* BSG (Si30B8O72, B:Si = 4:15), reaction B-O + H2 → B-H + H-O of one molecule with one B-O bond, one site picked for a low-lying product, d(B–O) = 1.38 Å, ∠B–O–B = 130°, attacked B bound to 3 O, leaving O to 2 B: r2SCAN on r2SCAN+rVV10 geometries (remark: barely checked against measurements; the glass is a bond-switching model; probably about 0.2 eV too low, to judge by coupled cluster on molecules) E(TS) − E(free molecule) − E(empty glass) 1.97 eV, barrier to reaction from the molecule's energetically most favourable state beside the bond 2.00 eV
* MoF6* on B-precovered Mo(321), 16.2 B nm⁻², slab cell with a surface area of 1.11 nm²: rev-vdW-DF2 (remark: the search may have missed a lower arrangement of the layer) net charge of the adsorbed species by Bader analysis -1.29 e, work function change upon adsorption, ΔΦ 0.81 eV, maximum harmonic vibrational wavenumber of the adsorbate 667 cm-1
* H-transfer step from adsorbed CHCCHCCHO to the Rh(100) surface, CHCCHCCHO* → CHCCHCCO* + H*: r2SCAN+rVV10//rev-vdW-DF2 (remark: the same calculation in rev-vdW-DF2 missed its lab check) activation energy from the adsorbed reactant 1.02 eV
* CdTe, oxygen at an interstitial site (O_i), in the most stable geometry along its diffusion pathway: hybrid DFT (HSE06) (remark: a rival form or path lies close; not checked against measurements) relaxation volume in charge state 0 15.7 Å³
* alpha-TeO2, selenium dopant on an oxygen site (Se_O): DD-RSH-CAM (remark: the host's gap may be too wide) ε(2+/0) − Ev 1.80 eV, Ec − ε(2+/0) 3.17 eV, ε(0/2-) − Ev 3.63 eV, Ec − ε(0/2-) 1.34 eV
* amorphous Hf2Si2O5N2, one H2 molecule, at one cell's bottleneck, in a ring of 1 Hf, 5 Si, 4 N and 2 O atoms, centred 1.98 Å from the nearest atom of the undisturbed glass, closest contact H to O 2.15 Å: transition-state theory on r2SCAN+rVV10 (remark: not checked against measurements; a learned potential made the glass; uncertain by an order of magnitude or more; a real film may be far more permeable) base-10 logarithm of the gas permeability of that cell in mol/(m·s·Pa) at 25 °C in the dilute limit -30.1, base-10 logarithm of the gas permeability of that cell in mol/(m·s·Pa) at 200 °C in the dilute limit -23.8, base-10 logarithm of the gas permeability of that cell in mol/(m·s·Pa) at 400 °C in the dilute limit -20.6, base-10 logarithm of the gas permeability of that cell in mol/(m·s·Pa) at 900 °C in the dilute limit -17.3
* a-GaZnO (Ga:Zn = 1:1), O atom (bonded to 2 Ga and 1 Zn; 3.03 Å from the defect) at interstitial H (charge -1; as H on metal; nearest metals Ga at 1.6 Å, Zn at 2.1 Å, Ga at 2.9 Å, Zn at 3.0 Å and Zn at 3.3 Å): DFT (r2SCAN) (remark: not checked against measurements; a learned potential made the glass; usually not the lowest form at this charge; without the cell's charged background, about 0.2 eV higher per unit of positive charge; with the core hole its sign may differ) initial-state ΔBE(O 1s) vs. the O mean in the defect-free film -0.50 eV, initial-state contribution to the O 1s binding energy shift, referenced to the same atom with no defect present -0.07 eV
* amorphous HfO2 surface with OH at an areal density of 6.7 nm⁻², surface O atom (bonded to H and Hf, and to Ta of the adsorbate; donating an H bond to O; level with the adsorbate-free surface's top heavy atom) beside the adsorbed product of the step O-H* + Ta(NMe2)5 → O-Ta(NMe2)4* + HNMe2, surface coverage 0.84 nm⁻²: r2SCAN on r2SCAN+rVV10 geometries (remark: one small patch, and a learned potential made the glass; the product may have lower forms) net Bader charge of the oxygen atom in the ground state -1.32 e, Bader atomic charge q(O) in the core-hole final state, hole charge counted -1.03 e